Relaxed structures from a DFT study of Al on Zn's site at the threading mixed (a+c) dislocation in ZnO (P63mc)

They can include metastable forms and reference structures, such as a clean host or a free molecule. Learned potentials proposed many of the starting structures, and made any amorphous part.

The defect in the dipole's cell (AlO336Zn335, charge -1), relaxed in r2SCAN:
672
Lattice="19.4025 -19.5811 2.2742 19.1206 19.5811 -3.3933 0 0 10.4225" pbc="T T T"
O 21.898 9.297 -1.961
O 17.094 12.112 -2.017
O 23.555 12.124 -1.989
O 15.588 15.008 -1.957
O 20.344 12.105 -1.932
Zn 28.37 7.467 -1.762
O 18.888 14.919 -1.826
O 22.132 14.927 -1.82
Zn 13.814 10.289 -1.669
Zn 26.735 10.242 -1.609
O 17.645 17.727 -1.605
O 20.865 17.715 -1.608
Zn 15.455 13.079 -1.469
Zn 25.158 7.482 -1.417
Zn 17.018 10.213 -1.433
Zn 23.515 10.258 -1.387
Zn 25.184 13.055 -1.404
Zn 26.883 4.739 -1.34
Zn 18.691 7.416 -1.315
Zn 21.95 7.454 -1.278
Zn 20.276 10.227 -1.332
Zn 18.709 13.017 -1.305
Zn 21.957 13.039 -1.285
Zn 17.246 15.821 -1.183
Zn 20.516 4.661 -1.103
Zn 23.738 4.678 -1.134
Zn 20.512 15.822 -1.13
Zn 35.753 0.89 -0.96
Zn 28.893 2.082 -0.998
Zn 32.577 1.219 -0.897
Zn 25.762 1.912 -0.88
Zn 19.268 18.615 -0.891
Zn 19.362 1.898 -0.824
Zn 22.565 1.897 -0.826
Zn 30.67 -0.549 -0.701
O 32.856 4.716 -0.695
Zn 21.328 -0.896 -0.486
Zn 24.526 -0.891 -0.506
Zn 27.694 -0.837 -0.484
O 8.451 1.94 -0.523
O 11.654 1.883 -0.541
Zn 34.58 3.746 -0.436
O 7.216 4.706 -0.294
Zn 26.581 -3.672 -0.168
Zn 13.015 0.56 -0.227
O 31.687 -4.392 -0.122
O 10.549 4.624 -0.135
O 9.026 7.478 -0.091
Zn 29.867 -3.546 0.045
Zn 3.647 0.914 0.026
Zn 6.847 0.931 0.006
Zn 10.029 0.877 -0.009
O 29.893 4.74 0.042
Zn 28.385 -6.427 0.148
Zn 17.03 -3.752 0.148
O 10.692 10.322 0.05
Zn 5.582 3.733 0.239
O 12.305 7.386 0.16
O 28.27 7.519 0.204
Zn 8.832 3.714 0.299
O 13.957 4.402 0.344
O 13.866 10.309 0.328
Zn 7.362 6.541 0.428
O 26.665 10.289 0.36
Zn 31.617 -6.325 0.464
Zn 12.126 3.574 0.505
Zn 31.583 3.938 0.476
O 15.472 7.361 0.478
O 15.502 13.118 0.522
O 12.348 -4.737 0.641
O 26.861 4.707 0.626
Zn 10.595 6.469 0.594
Zn 29.938 6.613 0.623
O 25.121 7.483 0.551
O 17.054 10.233 0.556
O 20.28 10.242 0.648
O 23.483 10.282 0.587
O 25.124 13.111 0.57
Zn 15.576 -6.587 0.687
O 33.811 -1.712 0.703
O 18.72 7.403 0.672
O 21.95 7.443 0.699
O 18.719 13.055 0.678
O 21.932 13.081 0.692
O 10.744 -7.504 0.806
O 17.253 4.545 0.771
O 23.75 4.643 0.841
Zn 12.231 9.28 0.787
Zn 28.334 9.375 0.82
O 17.263 15.884 0.806
Zn 33.321 -3.645 0.887
O 20.538 4.618 0.882
Zn 13.825 6.325 0.928
O 20.491 15.882 0.854
Zn 14.049 -3.925 1.045
O 35.75 0.996 1.025
O 32.562 1.374 1.043
O 28.992 1.972 0.956
Zn 13.796 12.199 0.957
O 25.817 1.854 1.106
Zn 26.773 6.601 1.099
Zn 15.397 9.265 1.065
Zn 25.121 9.353 1.134
O 19.226 18.684 1.089
O 7.593 -7.479 1.191
Zn 12.424 -6.598 1.224
O 9.297 -4.697 1.212
O 30.617 -0.528 1.244
O 16.172 1.711 1.177
O 19.386 1.824 1.163
O 22.6 1.842 1.16
Zn 28.489 3.841 1.184
Zn 17.074 6.468 1.248
Zn 18.652 9.296 1.246
Zn 17.063 12.103 1.202
Zn 23.561 12.13 1.249
Zn 15.56 14.95 1.247
Zn 23.577 6.538 1.33
Zn 21.905 9.324 1.274
Zn 20.331 12.102 1.298
Zn 10.82 -9.353 1.408
Zn 35.491 -0.934 1.422
Zn 15.583 3.62 1.35
Zn 20.343 6.52 1.374
Zn 18.87 14.885 1.396
Zn 22.116 14.906 1.412
O 6.199 -4.641 1.47
O 11.326 -1.956 1.513
O 14.921 -1.391 1.548
O 21.349 -0.966 1.498
O 24.558 -0.954 1.475
O 27.728 -0.906 1.491
Zn 25.366 3.74 1.495
O 34.513 3.878 1.52
O 18.125 -1.029 1.556
Zn 32.495 -0.636 1.638
Zn 18.901 3.72 1.552
Zn 22.161 3.731 1.586
Zn 17.632 17.656 1.619
Zn 20.843 17.675 1.621
Zn 9.252 -6.581 1.706
O 4.958 -1.837 1.748
O 8.162 -1.829 1.654
O 12.97 0.581 1.73
Zn 10.948 -3.845 1.764
O 23.358 -3.752 1.783
O 26.624 -3.741 1.825
Zn 27.473 1.02 1.83
Zn 30.7 1.517 1.847
Zn 34.24 1.963 1.84
O 20.136 -3.766 1.862
Zn 17.828 0.9 1.923
Zn 21.004 0.942 1.899
Zn 24.223 0.953 1.873
O 20.124 -14.896 2.038
O 23.348 -14.884 1.955
O 21.903 -6.55 2.032
O 25.148 -6.534 2.004
O 10.047 0.949 1.964
O 3.669 0.957 2.007
O 6.875 0.98 1.986
O 21.892 -12.119 2.113
O 25.143 -12.096 2.079
O 23.566 -9.327 2.098
O 26.831 -9.296 2.137
O 28.423 -6.466 2.138
O 16.966 -3.891 2.108
Zn 7.821 -3.718 2.087
O 29.953 -3.622 2.053
Zn 14.855 0.626 2.098
O 20.334 -9.349 2.21
O 18.688 -6.603 2.228
Zn 4.625 -3.725 2.227
Zn 22.967 -1.854 2.212
Zn 26.166 -1.843 2.213
Zn 29.408 -1.71 2.213
O 5.606 3.779 2.224
Zn 19.844 -18.699 2.346
O 16.96 -14.844 2.254
O 18.679 -12.103 2.289
Zn 19.769 -1.864 2.272
Zn 13.046 -1.455 2.333
Zn 9.823 -0.975 2.34
O 31.383 3.675 2.326
O 8.874 3.779 2.289
Zn 16.586 -1.979 2.369
Zn 6.582 -0.923 2.425
O 7.383 6.579 2.411
Zn 21.761 -15.881 2.545
O 17.102 -9.348 2.488
O 31.675 -6.321 2.468
Zn 21.771 -4.648 2.525
Zn 24.99 -4.629 2.496
Zn 3.357 -0.94 2.474
O 12.207 3.672 2.51
O 15.462 -12.105 2.628
Zn 28.281 -4.546 2.617
Zn 33.062 4.656 2.602
O 10.635 6.504 2.583
O 29.852 6.537 2.592
Zn 18.574 -15.908 2.673
Zn 23.533 -13.057 2.675
Zn 25.202 -10.232 2.729
Zn 23.54 -7.443 2.674
Zn 26.783 -7.402 2.711
O 15.486 -6.557 2.651
Zn 18.632 -4.702 2.707
Zn 11.732 1.74 2.676
Zn 2.072 1.851 2.734
Zn 5.279 1.882 2.7
Zn 8.49 1.873 2.708
Zn 20.318 -13.081 2.776
Zn 21.98 -10.268 2.772
Zn 28.439 -10.226 2.829
Zn 20.35 -7.476 2.795
O 12.272 9.283 2.784
O 28.261 9.32 2.788
O 13.912 -9.32 2.909
Zn 30.03 -7.355 2.911
O 13.849 -3.675 2.901
O 33.397 -3.563 2.894
Zn 7.236 4.676 2.93
O 13.879 6.322 2.933
Zn 17.144 -13.05 3.031
Zn 18.777 -10.264 2.965
O 13.853 12.195 2.959
O 12.304 -12.065 3.113
Zn 17.162 -7.482 3.091
Zn 31.586 -4.408 3.058
Zn 10.534 4.581 3.076
O 26.703 6.52 3.069
Zn 9.005 7.473 3.127
O 15.44 9.246 3.061
O 25.082 9.314 3.105
O 12.332 -6.514 3.192
Zn 15.505 -4.667 3.199
O 28.363 3.693 3.16
O 17.111 6.427 3.239
O 18.673 9.276 3.231
O 17.095 12.11 3.194
O 23.554 12.126 3.222
Zn 15.584 -10.266 3.314
Zn 30.033 4.721 3.275
O 23.541 6.48 3.305
O 21.897 9.298 3.25
Zn 10.652 10.327 3.264
O 20.344 12.105 3.279
O 15.592 15.004 3.252
O 10.733 -9.29 3.375
O 35.444 -0.866 3.401
O 15.649 3.54 3.357
O 20.343 6.475 3.355
Zn 12.242 7.375 3.368
O 18.889 14.918 3.385
O 22.131 14.928 3.391
Zn 13.972 -13.031 3.462
O 18.912 3.652 3.543
O 25.299 3.654 3.471
Zn 13.845 4.401 3.525
Zn 28.36 7.492 3.456
Zn 13.814 10.286 3.543
Zn 14.003 -7.476 3.557
O 32.414 -0.578 3.606
O 22.133 3.659 3.568
Zn 26.73 10.251 3.603
O 17.639 17.724 3.605
O 20.863 17.716 3.604
O 9.164 -6.508 3.675
O 10.806 -3.709 3.728
Zn 15.411 7.352 3.69
Zn 15.457 13.076 3.742
Zn 12.407 -10.226 3.775
O 27.41 0.935 3.834
O 30.626 1.379 3.817
O 34.218 2.085 3.823
Zn 25.153 7.487 3.794
Zn 17.018 10.212 3.779
Zn 23.512 10.261 3.825
Zn 25.181 13.059 3.808
Zn 12.514 -4.679 3.891
Zn 33.807 -1.868 3.901
O 17.791 0.828 3.901
O 20.965 0.865 3.881
O 24.169 0.871 3.858
Zn 26.887 4.746 3.865
Zn 18.691 7.416 3.897
Zn 21.949 7.455 3.933
Zn 20.275 10.227 3.879
Zn 18.71 13.016 3.906
Zn 21.956 13.04 3.926
Zn 17.213 4.599 3.98
Zn 17.248 15.816 4.029
Zn 10.84 -7.454 4.051
O 7.733 -3.638 4.06
O 14.778 0.572 4.059
Zn 20.517 4.662 4.108
Zn 23.738 4.682 4.078
Zn 20.513 15.823 4.082
O 4.571 -3.66 4.205
O 22.929 -1.919 4.193
O 26.139 -1.91 4.195
O 29.352 -1.842 4.226
Zn 35.751 0.887 4.243
Zn 28.908 2.126 4.249
O 19.855 -18.642 4.328
O 16.591 -2.104 4.346
O 19.723 -1.936 4.251
O 12.961 -1.323 4.297
O 9.732 -0.884 4.327
Zn 32.551 1.298 4.297
Zn 25.765 1.923 4.327
Zn 19.264 18.613 4.32
Zn 7.632 -7.46 4.434
O 6.51 -0.848 4.406
Zn 16.157 1.85 4.387
Zn 19.364 1.899 4.388
Zn 22.568 1.898 4.386
O 21.77 -15.834 4.525
Zn 9.329 -4.721 4.459
O 21.714 -4.691 4.501
O 24.965 -4.663 4.481
O 3.304 -0.875 4.455
Zn 30.653 -0.49 4.54
O 32.935 4.789 4.55
O 18.563 -15.84 4.649
O 28.293 -4.585 4.617
O 23.535 -13.021 4.654
O 21.956 -10.25 4.747
O 25.205 -10.214 4.71
O 23.516 -7.45 4.651
O 26.795 -7.407 4.699
O 18.538 -4.759 4.674
Zn 6.193 -4.658 4.71
Zn 21.33 -0.894 4.725
Zn 24.53 -0.891 4.706
Zn 27.697 -0.839 4.696
O 2.019 1.908 4.712
O 5.233 1.937 4.68
O 8.451 1.939 4.689
O 11.654 1.883 4.67
O 20.299 -13.041 4.751
O 28.467 -10.21 4.819
O 20.291 -7.488 4.764
Zn 11.249 -2.075 4.753
Zn 14.893 -1.304 4.779
Zn 18.111 -0.915 4.779
Zn 34.612 3.76 4.789
O 18.725 -10.251 4.934
O 30.081 -7.356 4.913
Zn 8.125 -1.878 4.883
O 7.217 4.707 4.918
O 17.095 -13.004 4.996
Zn 23.337 -3.687 5.011
Zn 26.58 -3.669 5.049
Zn 4.93 -1.872 4.978
Zn 13.014 0.56 4.984
Zn 18.285 -17.742 5.101
O 17.071 -7.512 5.058
O 31.691 -4.406 5.087
Zn 20.14 -3.683 5.094
O 10.549 4.625 5.077
O 9.027 7.48 5.12
Zn 23.393 -14.914 5.189
Zn 25.135 -6.484 5.234
O 15.347 -4.772 5.154
Zn 29.873 -3.562 5.246
Zn 3.647 0.914 5.237
Zn 6.847 0.93 5.217
Zn 10.029 0.876 5.202
O 29.864 4.787 5.246
Zn 20.198 -14.933 5.278
Zn 25.155 -12.096 5.309
O 15.506 -10.274 5.28
Zn 23.58 -9.298 5.332
Zn 21.914 -6.494 5.268
O 10.693 10.327 5.262
O 13.884 -13.049 5.428
Zn 21.936 -12.12 5.351
Zn 26.818 -9.274 5.363
Zn 28.383 -6.429 5.361
Zn 17.032 -3.749 5.358
O 12.305 7.388 5.372
O 28.267 7.533 5.424
Zn 17.074 -14.894 5.495
Zn 18.759 -12.114 5.534
Zn 20.379 -9.321 5.452
O 13.897 -7.52 5.522
Zn 18.733 -6.541 5.472
Zn 5.584 3.733 5.451
Zn 8.833 3.714 5.51
O 13.866 10.311 5.54
Zn 31.574 4.025 5.586
O 13.958 4.402 5.556
Zn 7.364 6.542 5.64
O 26.662 10.293 5.573
O 12.319 -10.269 5.741
Zn 17.181 -9.347 5.73
Zn 31.617 -6.334 5.677
Zn 12.127 3.574 5.716
O 15.472 7.361 5.689
O 15.503 13.116 5.732
O 26.877 4.695 5.834
Zn 10.595 6.47 5.806
Zn 29.942 6.65 5.843
O 25.124 7.48 5.763
O 17.054 10.232 5.767
O 23.484 10.281 5.799
O 25.122 13.113 5.782
Zn 15.571 -12.133 5.869
Zn 15.58 -6.581 5.897
O 12.35 -4.731 5.853
O 33.792 -1.719 5.909
O 18.721 7.403 5.883
O 21.952 7.442 5.91
O 20.28 10.241 5.859
O 18.719 13.055 5.889
O 21.932 13.08 5.904
O 10.744 -7.495 6.017
O 17.255 4.545 5.983
Zn 12.23 9.282 5.998
Zn 28.332 9.388 6.036
O 17.264 15.884 6.019
Zn 33.323 -3.664 6.093
O 20.542 4.617 6.094
O 23.759 4.642 6.053
Zn 13.825 6.325 6.14
O 20.491 15.881 6.065
Zn 14.007 -9.357 6.155
O 35.728 0.983 6.229
Zn 13.794 12.202 6.168
Zn 14.05 -3.917 6.256
O 32.465 1.389 6.315
O 25.851 1.861 6.313
O 29.15 1.982 6.272
Zn 26.775 6.594 6.306
Zn 15.396 9.265 6.276
Zn 25.121 9.351 6.346
O 19.229 18.684 6.299
Zn 12.42 -12.111 6.358
O 7.591 -7.471 6.401
Zn 12.425 -6.593 6.435
O 9.297 -4.693 6.423
O 16.174 1.711 6.389
O 19.392 1.824 6.375
O 22.614 1.843 6.371
Zn 28.515 3.861 6.411
Zn 17.063 12.102 6.414
O 30.579 -0.317 6.539
Zn 17.074 6.468 6.46
Zn 23.578 6.537 6.542
Zn 18.652 9.295 6.457
Zn 21.905 9.324 6.485
Zn 20.331 12.101 6.51
Zn 23.561 12.13 6.46
Zn 15.563 14.946 6.462
Zn 10.818 -9.345 6.617
Zn 35.483 -0.948 6.635
Zn 15.584 3.62 6.561
Zn 20.344 6.52 6.586
Zn 18.871 14.884 6.609
Zn 22.116 14.905 6.623
O 6.197 -4.638 6.681
O 11.326 -1.953 6.724
O 21.354 -0.964 6.709
O 24.568 -0.947 6.686
O 27.729 -0.894 6.668
Zn 25.376 3.743 6.71
O 34.491 3.846 6.744
O 14.922 -1.391 6.759
O 18.128 -1.028 6.768
Zn 32.471 -0.683 6.828
Zn 18.904 3.721 6.763
Zn 22.167 3.732 6.796
Zn 17.636 17.657 6.832
Zn 20.844 17.675 6.832
Zn 9.251 -6.577 6.918
O 8.161 -1.827 6.865
O 12.971 0.583 6.941
Zn 10.948 -3.842 6.975
O 23.363 -3.747 6.995
O 26.633 -3.727 7.04
O 4.956 -1.835 6.959
Zn 27.497 1.022 7.028
Zn 34.222 1.932 7.041
O 18.22 -17.674 7.078
O 20.14 -3.763 7.073
Zn 17.833 0.901 7.134
Zn 21.014 0.945 7.11
Zn 24.243 0.96 7.083
Al 30.761 1.55 7.054
O 23.351 -14.883 7.167
O 21.907 -6.546 7.244
O 25.153 -6.527 7.215
O 29.97 -3.572 7.248
O 10.046 0.95 7.175
O 3.665 0.959 7.219
O 6.873 0.982 7.197
O 20.131 -14.894 7.25
O 21.896 -12.116 7.324
O 25.145 -12.092 7.291
O 23.57 -9.323 7.309
O 26.835 -9.288 7.349
O 16.97 -3.888 7.319
Zn 7.821 -3.716 7.299
Zn 14.857 0.626 7.309
O 20.34 -9.345 7.422
O 18.695 -6.597 7.439
O 28.43 -6.447 7.351
Zn 4.624 -3.723 7.439
Zn 22.975 -1.847 7.423
Zn 26.179 -1.828 7.433
Zn 29.394 -1.669 7.406
O 31.287 3.501 7.402
O 5.603 3.78 7.436
O 16.98 -14.833 7.46
O 18.689 -12.097 7.502
Zn 19.774 -1.86 7.483
Zn 13.045 -1.452 7.545
O 8.873 3.78 7.501
Zn 19.844 -18.7 7.558
Zn 16.588 -1.977 7.581
Zn 9.822 -0.974 7.551
Zn 6.58 -0.922 7.636
O 7.382 6.58 7.623
O 17.114 -9.336 7.698
O 31.674 -6.311 7.682
Zn 21.776 -4.644 7.737
Zn 24.999 -4.621 7.707
Zn 3.355 -0.939 7.686
O 12.206 3.672 7.721
Zn 21.766 -15.881 7.757
O 15.486 -12.077 7.837
Zn 28.302 -4.52 7.827
Zn 32.99 4.563 7.787
O 10.634 6.505 7.794
O 29.862 6.48 7.81
Zn 18.584 -15.907 7.886
Zn 23.536 -13.056 7.887
Zn 25.206 -10.228 7.94
Zn 23.545 -7.439 7.885
Zn 26.79 -7.392 7.921
O 15.491 -6.552 7.862
Zn 18.636 -4.697 7.919
Zn 11.732 1.74 7.888
Zn 2.065 1.85 7.945
Zn 5.276 1.882 7.911
Zn 8.489 1.874 7.919
Zn 20.324 -13.079 7.99
Zn 21.985 -10.266 7.984
Zn 28.44 -10.223 8.041
Zn 20.355 -7.472 8.006
O 12.272 9.284 7.995
O 28.267 9.302 8.003
O 13.921 -9.31 8.122
Zn 30.031 -7.35 8.124
O 13.851 -3.672 8.114
O 33.405 -3.567 8.1
Zn 7.234 4.677 8.142
O 13.879 6.322 8.144
Zn 17.154 -13.041 8.242
Zn 18.783 -10.258 8.178
O 13.851 12.198 8.17
O 12.315 -12.051 8.327
Zn 17.168 -7.472 8.303
Zn 31.591 -4.397 8.273
Zn 10.533 4.582 8.287
O 26.703 6.51 8.275
Zn 9.004 7.474 8.338
O 15.439 9.247 8.272
O 25.084 9.31 8.316
O 12.333 -6.51 8.404
Zn 15.508 -4.662 8.41
O 28.355 3.684 8.371
O 18.673 9.277 8.442
Zn 15.597 -10.245 8.531
Zn 30.054 4.664 8.506
O 17.111 6.428 8.45
O 23.542 6.478 8.517
Zn 10.653 10.329 8.475
O 10.732 -9.283 8.585
O 35.448 -0.865 8.611
O 15.648 3.54 8.568
O 20.343 6.475 8.567
Zn 12.242 7.376 8.579
Zn 14.002 -12.972 8.701
O 25.297 3.647 8.683
Zn 13.845 4.402 8.736
Zn 14.007 -7.466 8.769
O 32.417 -0.623 8.784
O 30.62 1.334 8.845
O 18.911 3.652 8.754
O 22.131 3.658 8.778
O 9.164 -6.505 8.886
O 10.806 -3.708 8.94
Zn 15.411 7.353 8.901
Zn 12.41 -10.209 8.983
O 27.379 0.903 9.013
O 34.215 2.067 9.008
Zn 12.514 -4.675 9.102
Zn 33.828 -1.885 9.128
O 17.789 0.826 9.112
O 20.962 0.864 9.09
O 24.161 0.869 9.065
Zn 17.212 4.599 9.191
Zn 10.841 -7.448 9.263
O 7.732 -3.637 9.271
O 14.778 0.57 9.269
O 4.571 -3.66 9.417
O 22.925 -1.921 9.403
O 26.136 -1.909 9.413
O 29.311 -1.852 9.399
O 19.844 -18.642 9.54
O 19.721 -1.939 9.462
O 12.96 -1.322 9.508
O 9.732 -0.883 9.538
Zn 7.631 -7.455 9.647
O 16.589 -2.107 9.558
O 6.51 -0.848 9.617
Zn 16.156 1.849 9.598
O 21.763 -15.834 9.737
Zn 9.329 -4.719 9.671
O 21.712 -4.693 9.712
O 24.964 -4.665 9.69
O 3.304 -0.874 9.666
O 28.298 -4.584 9.826
O 18.546 -15.844 9.862
O 23.531 -13.022 9.866
O 25.204 -10.214 9.921
O 23.515 -7.451 9.863
O 26.795 -7.406 9.909
O 18.535 -4.765 9.886
Zn 6.193 -4.657 9.921
O 2.019 1.908 9.923
O 5.233 1.938 9.891
O 20.291 -13.045 9.964
O 21.952 -10.252 9.958
O 28.467 -10.209 10.03
O 20.287 -7.492 9.976
Zn 11.248 -2.074 9.965
Zn 14.892 -1.306 9.991
Zn 18.11 -0.917 9.99
O 18.718 -10.259 10.147
O 30.083 -7.354 10.125
Zn 8.125 -1.876 10.095
O 17.078 -13.02 10.209
Zn 23.336 -3.689 10.221
Zn 4.93 -1.871 10.189
Zn 18.268 -17.749 10.309
O 17.066 -7.524 10.271
Zn 20.137 -3.686 10.305
Zn 23.388 -14.915 10.4
Zn 25.134 -6.485 10.445
O 15.346 -4.779 10.365
Zn 20.185 -14.938 10.488
Zn 25.152 -12.096 10.519
O 15.494 -10.303 10.497
Zn 23.577 -9.3 10.543
Zn 21.911 -6.497 10.479
Zn 21.929 -12.123 10.562
Zn 26.817 -9.273 10.573
Zn 17.051 -14.908 10.713
O 13.855 -13.117 10.66
Zn 18.745 -12.123 10.745
Zn 20.373 -9.326 10.663
O 13.894 -7.53 10.734
Zn 18.727 -6.548 10.684
O 12.314 -10.288 10.949
Zn 17.169 -9.362 10.943
Zn 15.546 -12.167 11.087
Zn 14.001 -9.368 11.367
Zn 12.412 -12.126 11.574
O 18.221 -17.676 12.285
